Simulation summary

When a (100)-oriented slab of FeLaSi (about 8 Å thick (on the ordered crystal's own axes), with Ce for the outermost La) is calculated with DFT-PBEsol, the mean nearest-neighbour distance is 2.437 angstrom, the distance between the outermost atomic planes is 6.175 angstrom and the d_NN between a substituted site and the rest of the film is 2.594 angstrom.
When a (010)-oriented surface of monoclinic ordered Ga0.25Al0.75N in Cm, No. 8 (4.7 Å film) is calculated with DFT-PBE, the mean nearest-neighbour distance is 1.841 angstrom, the film thickness measured between the outermost atomic centers is 3.242 angstrom and the min. internuclear distance is 1.800 angstrom.
When a (111)-oriented slab of CoSi2 (about 12 Å thick, with Cu for the outermost Si) is calculated with DFT-PBE, the mean nearest-neighbour distance is 2.289 angstrom and the d_NN between a substituted site and the rest of the film is 2.353 angstrom.
When a (110)-oriented surface of orthorhombic TaTiGe2Si2 in F222, No. 22 (6.3 Å film) is calculated with DFT-PBEsol, the mean nearest-neighbour distance is 2.456 angstrom, the film thickness measured between the outermost atomic centers is 5.951 angstrom and the min. internuclear distance is 2.409 angstrom.